PBE0-D3(BJ) run on gaseous W(CO)5(SMe2) finished: shortest W-C distance (centre to ligand) = 1.984 Å, longest W-C distance (centre to ligand) = 2.035 Å, W-S distance (centre to ligand) = 2.540 Å, intrinsic atomic orbital charge on the central W = 0.15 e, Bader charge on the central W = 1.48 e
HSE06 on r²SCAN geometries run on InGaZnO4 (amorphous, quench rate = 270 K/ps), O atom (bonded to 1 In, 1 Ga and 2 Zn at 1.90 to 2.27 Å), quenched structure 4, no defects (remark: such values missed their lab check; a learned potential made the glass) finished: quadrupole coupling C_Q of ¹⁷O = -4.82 MHz
rev-vdW-DF2 run on loss of H from the side group of cyclo[C(C(CH2)(CH3))CHCHC(CH3)CHCH]* to the surface, giving cyclo[C(C(CH)(CH3))CHCHC(CH3)CHCH]* + H*, on Ru(0001) finished: C-H distance in the transition state (breaking bond) = 1.61 Å, magnitude of the transition state's imaginary frequency (rigid slab) = 868 cm-1, net Bader charge on the adsorbate in the transition state = -0.70 e, zero-point correction to the forward barrier = -0.14 eV
HSE06 hybrid DFT run on zincblende Si0.5Ge0.5 (F-43m), vanadium interstitial defect, ordered alloy, ground-state structure in each charge state (remark: the spin is unsure; not checked against measurements) finished: transition level above valence band (+1/0) = 1.05 eV, pressure coefficient of the transition level's height above the valence band (+1/0) = -39 meV/GPa, pressure coefficient of the transition level's depth below the conduction band (+1/0) = 21 meV/GPa
HSE06 ΔSCF on r²SCAN geometries run on amorphous In-Ga-Zn oxide (In:Ga:Zn = 5:1:3), O atom (neighbours Zn at 1.89 Å (which has 4 O), Zn at 1.98 Å (4 O), In at 2.08 Å (6 O), In at 2.32 Å (6 O)), defect-free, quenched sample 3 (remark: not checked against measurements; a learned potential made the glass) finished: core-level O 1s binding-energy shift (relative to its element's mean in the defect-free film) = -0.15 eV
r2SCAN meta-GGA run on HfO2 (Pca21), K migration by the interstitial mechanism, path: the lowest for long-range travel along one line, charge +1 (remark: a rival form or path lies close; not checked against measurements) finished: migration volume (positive if pressure raises the barrier) = 2.3 Å³, slope of the migration barrier with tensile biaxial strain in the (001) plane = 71 meV/%, slope of the migration barrier with tensile strain under uniaxial stress along [100] = 49 meV/%
rev-vdW-DF2 run on TiHF(ads) on TiN(100) with N/Ti termination (remark: this method missed its lab check) finished: formation energy (against Ti(s) and HF(g)) = -1.61 eV
r2SCAN meta-GGA run on amorphous mixed oxide of indium, gallium and zinc in the atomic proportions 1:3:2, O atom (bonded to 4 Zn at 1.93 to 2.00 Å), quenched structure 7, no defects (remark: such values missed their lab check; a learned potential made the glass) finished: quadrupole coupling C_Q of ¹⁷O = -1.82 MHz, field-gradient asymmetry η = 0.08
HSE06 hybrid DFT run on O vacancy holding one H in amorphous In-Ga oxide (In:Ga = 2:1), mean of 8 sites with 2 In + 1 Ga neighbors, EF = E_CBM, relative to ½O2 and ½H2 (remark: a learned potential made the glass; not checked against measurements; some of its traps are shallow in r2SCAN, and may ionise in a larger cell) finished: formation energy (charge -1) = 4.90 eV
ωB97M-V//PBE0-D3(BJ) run on gas-phase reaction SiF4(PH3) → SiF4 + PH3 (remark: not checked against measurements; a ligand is only loosely held) finished: bond dissociation enthalpy at 298 K = 4.0 kJ/mol, Gibbs energy of reaction at 298 K and 1 bar = -24 kJ/mol, Gibbs energy of reaction at 500 K and 1 bar = -46 kJ/mol, Gibbs energy of reaction at 700 K and 1 bar = -69 kJ/mol
ωB97M-V/SMD//B3LYP-D4 run on the aqueous cleavage of the Si-N bond of SiH2(NH2)-NHSiH3 (a cluster model of hydrogen-rich nitride or polysilazane) by water, 3 further explicit waters, in pure water, associative path (remark: this method missed its lab check; ωB97M-V's Si-N barriers are far below those from measured etch rates) finished: Gibbs energy barrier at 25 °C (largest rise from the reactants or any minimum reached first) = 82.6 kJ/mol, log10 of the Eyring rate per bond in s⁻¹ (25 °C, in pure water) = -1.7
PBEsol on rescaled r²SCAN geometries run on TaP (I41md), free-standing 1.14 nm thick (001) film, 8 atomic layers, unlike faces with the top one Ta-terminated (remark: not checked against measurements) finished: excess energy over the bulk crystal (0 K) = 0.469 eV/atom, excess energy per nominal surface area (0 K) = 2.75 J/m²
r2SCAN meta-GGA run on added Sn atom in a-SiCN:H (H content 39 at.%), in the +2 charge state, mean over the most stable site of each cell (remark: the glass is a bond-switching model) finished: Bader charge of Sn = 1.17 e, net spin moment = 0 μB
a mean-field microkinetic model on rev-vdW-DF2 (worse than guessing on published processes) run on thermal ALD of Rh on Rh(111) from Rh(Me-amd)(CO)2, then H2O2, doses: 10 Pa for 2 s then 100 Pa for 10 s, with 5 s purges, Me-amd: N,N'-dimethylacetamidinate (remark: this model missed its lab check; depends on steps whose barriers are unknown; the model has no sink for the precursor's carbon, so any that stays limits growth; unlimited, CVD-like growth from an endless supply of gas, with solid C favoured) finished: net Rh growth per cycle (400 °C) = 28 atoms/nm²
ωB97M-V//ωB97X-D3(BJ) run on gaseous ZrCl2(OMe)2, name: dichlorodimethoxozirconium finished: Zr 4d share of the extra electron's orbital in the relaxed anion = 66 %, Zr 5s share of the extra electron's orbital in the relaxed anion = 22 %, O 2p share of the extra electron's orbital in the relaxed anion = 4 %, share of the extra electron's orbital in the relaxed anion that lies outside the free atoms' occupied shells = 4 %, root-mean-square radius of the extra electron's orbital in the relaxed anion = 1.8 Å
LAK on r²SCAN geometries run on amorphous Ga-Zn oxide (Ga:Zn = 1:1), O atom (bonded to 2 Ga and 1 Zn at 1.84 to 2.06 Å), defect-free, quenched sample 2 (remark: such values missed their lab check; a learned potential made the glass) finished: quadrupole coupling C_Q of ¹⁷O = -2.87 MHz